Simulation summary

With r2SCAN, we obtain for an O atom (bonded to 1 In and 3 Zn; 3.46 Å from the defect) at an O vacancy (charge 0; the missing O was bonded to 1 Ga and 2 Zn; nearest metals Zn at 1.5 Å, Ga at 1.6 Å, Zn at 1.8 Å, Zn at 3.4 Å and In at 3.6 Å) in amorphous In-Ga-Zn oxide (In:Ga:Zn = 1:1:4) (remark: such values missed their lab check; a learned potential made the glass) a ¹⁷O quadrupole coupling constant (C_Q) of 2.37 MHz and a quadrupolar asymmetry of 0.48.

With LAK on r²SCAN geometries, we obtain for an O atom (bonded to 2 Ga and 1 Zn; to 2 Ga and 2 Zn without the defect; 2.62 Å from the defect) at an O vacancy holding one H (charge +1; as H on metal; the missing O was bonded to 1 In, 1 Ga and 1 Zn; nearest metals Ga at 1.8 Å, Zn at 1.9 Å, In at 2.2 Å, Zn at 3.2 Å and Ga at 3.2 Å) in a-InGaZnO4 obtained at a quenching rate of 270 K ps⁻¹ (remark: such values missed their lab check; a learned potential made the glass) a ¹⁷O quadrupole coupling constant (C_Q) of 5.59 MHz.

With r2SCAN, we obtain for an O atom (bonded to 2 In and 1 Zn; 3.52 Å from the defect) at interstitial H (charge +1; as a hydroxyl; nearest metals Zn at 2.3 Å, Ga at 2.4 Å, Zn at 2.9 Å, Zn at 3.0 Å and In at 3.0 Å) in a-InGaZnO (In:Ga:Zn = 2:1:1) (remark: such values missed their lab check; a learned potential made the glass; the structure isn't a minimum in HSE06) a ¹⁷O quadrupole coupling constant (C_Q) of 3.73 MHz and a quadrupolar asymmetry of 0.22.

With r2SCAN, we obtain for an O atom (bonded to 3 Ga; 3.49 Å from the defect) at an O vacancy (charge +2; the missing O was bonded to 3 Ga; nearest metals Ga at 1.7 Å, Ga at 2.0 Å, Ga at 2.0 Å, Ga at 3.0 Å and Ga at 3.5 Å) in glassy Ga2O3 (remark: such values missed their lab check; a learned potential made the glass; includes a lasting rearrangement of the glass) a ¹⁷O quadrupole coupling constant (C_Q) of 5.81 MHz and a quadrupolar asymmetry of 0.69.

Calculations on an O atom (bonded to 1 In and 2 Ga at 1.86 to 2.16 Å) in a-InGaO (In:Ga = 1:2) (defect-free, quenched sample 1) with r²SCAN with semicore states (remark: such values missed their lab check; a learned potential made the glass) yield a ¹⁷O quadrupole coupling constant (C_Q) of 5.33 MHz.

With r²SCAN with semicore states, we obtain for an O atom (bonded to 1 In, 2 Ga and 1 Zn at 1.96 to 2.17 Å) in a-InGaZnO (In:Ga:Zn = 1:2:1) (defect-free, quenched sample 1) (remark: such values missed their lab check; a learned potential made the glass) a ¹⁷O quadrupole coupling constant (C_Q) of 1.74 MHz.

Calculations on an O atom (bonded to 4 Zn; 2.98 Å from the defect) at an O vacancy holding one H (charge -1; as H on metal; the missing O was bonded to 4 Zn; nearest metals Zn at 1.8 Å, Zn at 1.9 Å, Zn at 2.1 Å, Zn at 2.7 Å and Zn at 3.1 Å) in amorphous In-Zn oxide (In:Zn = 1:5) with LAK on r²SCAN geometries (remark: such values missed their lab check; a learned potential made the glass; it may ionize in a larger cell; metals trap two of the electrons, and in HSE06 such forms are almost never as stable as charge +1) yield a ¹⁷O quadrupole coupling constant (C_Q) of -2.03 MHz.

Calculations on an O atom (bonded to 3 In; 3.84 Å from the defect) at interstitial H (charge -1; as H on metal; nearest metals In at 2.0 Å, In at 2.0 Å, Zn at 2.4 Å, Zn at 2.8 Å and In at 3.6 Å) in a-InGaZnO (In:Ga:Zn = 5:1:3) with r2SCAN (remark: such values missed their lab check; a learned potential made the glass; usually not the lowest form at this charge) yield a ¹⁷O quadrupole coupling constant (C_Q) of 6.06 MHz and a quadrupolar asymmetry of 0.27.